Simulation summary

Formula, Case, Theory, Remark, Result
4L WS2 (AbA/BcB/CaC/AbA), "site order: bottom to top, uppercase = anion", rev-vdW-DF2, not checked against measurements, E_VBM − E_vac (top side) -5.460 eV; energy of the conduction band bottom with the top-side vacuum level set to zero -4.353 eV
5-layer stack of WSe2 in AbA BaB CbC BaB AbA stacking, "site order: bottom to top, uppercase = anion", rev-vdW-DF2 with spin-orbit coupling, not checked against measurements, VBM at Γ relative to the vacuum level above -5.052 eV; VBM weight on layer 1 from the bottom 7 %; VBM weight on layer 2 from the bottom 27 %; VBM weight on layer 3 from the bottom 33 %; VBM weight on layer 4 from the bottom 27 %; VBM weight on layer 5 from the bottom 7 %